DFT results

Zn on the Mg site (site 2 of 2) in beta-magnesium molybdate (1 out of 4) was studied in r2SCAN (remark: doubtful: two programs disagree under PBEsol), where its optical extinction coefficient at a wavelength of 193 nm equals 0.822.

Ir₃CoTi₄As₄ [P4̄3m] was studied in HSE06, where its ΘD (elastic) equals 383.6 K.

Pt₂MnSc [I4/mmm] was studied in PBEsol, where its enthalpy of formation equals -0.76 eV per atom.

ZnCu₄La₅ (1 0 1) [P4/mmm] (film thickness 3.5 Å) was studied in HSE06, where its work function Φ equals 2.77 eV.

ZnInScSe₃ (1 1 0) [Cmcm] (film thickness 7.5 Å) was studied in HSE06, where its calculated energy gap equals 2.69 eV.

Within N12, ζ-V₄C₃ is found to have a mean density of states in a window of roughly ±0.2 eV centred on EF of 0.526 states/eV per atom.

InAl₂Fe₃Co₆ [Immm] was studied in PBEsol, where its calculated energy gap equals 0.00 eV.

Au substituting for Mo in alpha-MoO3 [Pnma] (12.5% Au) was studied in rev-vdW-DF2, where its net μ_spin per cell equals 0.997 μB and its largest single-site spin moment (m_max) equals 0.657 μB.